Simulation summary

crystal & symmetry & method & remark & energy of formation [eV/atom] \\
\hline
AuBiIn & F-43m & rSCAN & - & -0.06 \\
VWAuPt & Pmmm & HSE & - & 0.01 \\
orthorhombic ordered In0.2Ga0.8Sb0.6P0.4 & #44 & r²SCAN & - & -0.28 \\
orthorhombic BaPtInSn2 & #44 & PET-OMAD-S (machine-learned potential) & - & -0.68 \\
CdHg2In3Sb3S3 & Cm & AM05 & - & -0.23 \\
monoclinic Zr4CO & #10 & MS0 & - & -1.26 \\
tetragonal RuCoNi2Si8 & #123 & r²SCAN & - & -0.38 \\
PbMgSSe & R3m & r²SCAN & - & -1.07 \\
PdAuAgCu & I-4m2 & GGA-PBEsol & - & -0.07 \\
rhombohedral BaBi2S4 & #166 & DFT-LDA & - & -1.01 \\
orthorhombic ordered Zn0.5Cd0.5Cu2O3 & #25 & DFT-LDA & - & -1.02 \\
triclinic Sb3AsO4F4 & #1 & SevenNet-l3i5+D3(BJ) (machine-learned potential) & doubtful: it relaxed to a cell whose proportions differ from the given one's by over 8% & -1.77 \\